Li6CoO4 (P42/nmc), S substituting for O, 1 in 16 | PBEsol | M_tot per cell: 12 Bohr magnetons | max. atomic spin moment ms: 2.341 Bohr magnetons
Zn₂SnSi₂O₈ (#12), neutral zinc-on-silicon antisite defect, 26 atoms per supercell | PBEsol (remark: doubtful) | M_tot per cell: 0.499 Bohr magnetons | max. atomic spin moment ms: 0.113 Bohr magnetons
NaSr₃Be₃B₃O₉F₄ (#160), neutral boron vacancy, 46 atoms per supercell | r²SCAN (remark: doubtful: the run may have ended in a false, metastable or unconverged electronic or spin state) | M_tot per cell: 3 Bohr magnetons
SrLaAgSSe2 (Cmcm), As substituting for Se, 1 in 12 | AM05 (remark: doubtful) | M_tot per cell: 0.325 Bohr magnetons | max. atomic spin moment ms: 0.168 Bohr magnetons
KVCl₆ (#216), substitutional molybdenum on the vanadium site, substituted fraction x = 1/4 | HLE17 | M_tot per cell: 1 Bohr magnetons | max. atomic spin moment ms: 0.863 Bohr magnetons
RbLiSe (#129), neutral lithium vacancy, 24 atoms per supercell | PBEsol+D3(BJ) (remark: doubtful: the moment doesn't fit the electron count, so bands are partly filled on this k-mesh) | M_tot per cell: 0.833 Bohr magnetons | max. atomic spin moment ms: 0.102 Bohr magnetons
Ba3SeO6 (R-3), Cs substituting for Ba (6-fold site), 1 in 9 | LAK | M_tot per cell: 1 Bohr magnetons | max. atomic spin moment ms: 0.091 Bohr magnetons
palmierite-type Ba₃P₂O₈, substitutional scandium on the barium site (6-fold site), 16.7% Sc-doped | PBE0-1/3 | M_tot per cell: 1 Bohr magnetons
Ga₇AlP₂Sb₆ (#8), substitutional germanium on the gallium site (site 4 of 7), substituted fraction x = 1/21 | r²SCAN (remark: doubtful: the moment doesn't fit the electron count, so bands are partly filled on this k-mesh) | M_tot per cell: 0.814 Bohr magnetons | max. atomic spin moment ms: 0.105 Bohr magnetons
chalcopyrite ZnSnAs2 (I-42d), Ta substituting for Zn, 1 in 8 | HSE12s (remark: doubtful) | M_tot per cell: 1 Bohr magnetons | max. atomic spin moment ms: 0.573 Bohr magnetons
Cs₂MoOBr₅ (#107), substitutional sulfur on the oxygen site, substituted fraction x = 1/4 | r²SCAN | M_tot per cell: 4 Bohr magnetons | max. atomic spin moment ms: 0.787 Bohr magnetons
Rb₃NaW₂O₈ (#164), substitutional chlorine on the oxygen site (2-fold site), substituted fraction x = 1/24 | r²SCAN | M_tot per cell: 1 Bohr magnetons
hexagonal gallium(II) sulfide, substitutional indium on the sulfur site, substituted fraction x = 1/16 | PBEsol+D3(BJ) (remark: doubtful) | M_tot per cell: 0.089 Bohr magnetons | max. atomic spin moment ms: 0.015 Bohr magnetons
BeHgGeSe₄ (#82), neutral mercury vacancy, 35 atoms per supercell | r2SCAN+D3(BJ)-ATM | M_tot per cell: 2 Bohr magnetons | max. atomic spin moment ms: 0.207 Bohr magnetons
ZnTiSiO5 (Cc), Al substituting for Zn, 1 in 4 | GAM | M_tot per cell: 1 Bohr magnetons | max. atomic spin moment ms: 0.722 Bohr magnetons
CsLiMnTe₂ (#119), neutral manganese interstitial, 45 atoms per supercell | r2SCAN+rVV10 (remark: not the ground state) | M_tot per cell: 48 Bohr magnetons | max. atomic spin moment ms: 4.545 Bohr magnetons
Cs₂Rb₂OBr₂ (#139), neutral bromine vacancy, 35 atoms per supercell | PBEsol | M_tot per cell: 0.926 Bohr magnetons | max. atomic spin moment ms: 0.010 Bohr magnetons
Cs2LaBiSe4 (P2/m), Zn substituting for Bi, 1 in 4 | RS-DDH | M_tot per cell: 1 Bohr magnetons | max. atomic spin moment ms: 0.257 Bohr magnetons
cesium nonachlorodibismuthate (Cs₃Bi₂Cl₉) (#150), substitutional cadmium on the bismuth site, substituted fraction x = 1/4 | TASK (remark: doubtful) | M_tot per cell: 0.334 Bohr magnetons | max. atomic spin moment ms: 0.042 Bohr magnetons
silicon disulfide (SiS₂) (#14), substitutional bismuth on the sulfur site (site 2 of 2), substituted fraction x = 1/24 | PBEsol+D3 | M_tot per cell: 1 Bohr magnetons | max. atomic spin moment ms: 0.271 Bohr magnetons
WMo₃Se₅Te₃ (#6), neutral tungsten-on-tellurium antisite defect (site 3 of 3), 24 atoms per supercell | LDA (remark: doubtful: the moment doesn't fit the electron count, so bands are partly filled on this k-mesh) | M_tot per cell: 0.692 Bohr magnetons | max. atomic spin moment ms: 0.259 Bohr magnetons
GaAl3As4 (R3m), Pb substituting for Al (site 4 of 6), 1 in 18 | LDA (remark: doubtful) | M_tot per cell: 0.248 Bohr magnetons | max. atomic spin moment ms: 0.052 Bohr magnetons
Cu₂ZrSSeTe (#2), neutral selenium-on-copper antisite defect (next to 1 Cu, 2 S, 2 Se and 2 Zr), 24 atoms per supercell | LDA (remark: doubtful: the moment doesn't fit the electron count, so bands are partly filled on this k-mesh) | M_tot per cell: 0.554 Bohr magnetons | max. atomic spin moment ms: 0.215 Bohr magnetons
Zr₃Ge₂SiN₈ (#44), substitutional indium on the zirconium site (6-fold site), substituted fraction x = 1/6 | PBEsol (remark: doubtful) | M_tot per cell: 0.473 Bohr magnetons | max. atomic spin moment ms: 0.080 Bohr magnetons
ilmenite cadmium metastannate (#148), substitutional ruthenium on the cadmium site, substituted fraction x = 1/8 | r2SCAN-L | M_tot per cell: 0.074 Bohr magnetons | max. atomic spin moment ms: 0.114 Bohr magnetons
HgO (P3221), Fe substituting for Hg, 1 in 12 | r2SCAN+rVV10 (remark: doubtful: the moment doesn't fit the electron count, so bands are partly filled on this k-mesh) | M_tot per cell: 4.829 Bohr magnetons | max. atomic spin moment ms: 3.780 Bohr magnetons
A-type lanthanum oxide, substitutional silicon on the oxygen site (6-fold site), substituted fraction x = 1/18 | r²SCAN | M_tot per cell: 2 Bohr magnetons | max. atomic spin moment ms: 0.477 Bohr magnetons
MgYGaS₄ (#74), neutral magnesium-on-gallium antisite defect, 28 atoms per supercell | vdW-DF2 (remark: doubtful) | M_tot per cell: 0.147 Bohr magnetons | max. atomic spin moment ms: 0.018 Bohr magnetons
H₆PNO₄ (#122), substitutional silicon on the phosphorus site, substituted fraction x = 1/4 | HSE06 | M_tot per cell: 1 Bohr magnetons
Te₄O₉ (#148), substitutional copper on the tellurium site (6-fold site), substituted fraction x = 1/8 | HLE17 | M_tot per cell: 1 Bohr magnetons | max. atomic spin moment ms: 0.143 Bohr magnetons
L10 NiFe (#123), substitutional lead on the nickel site, substituted fraction x = 1/16 | r²SCAN (remark: doubtful) | M_tot per cell: 55.21 Bohr magnetons
CuPbAsO₄ (#2), neutral oxygen interstitial, 28 atoms per supercell | r2SCAN+rVV10 | M_tot per cell: 2 Bohr magnetons | max. atomic spin moment ms: 0.603 Bohr magnetons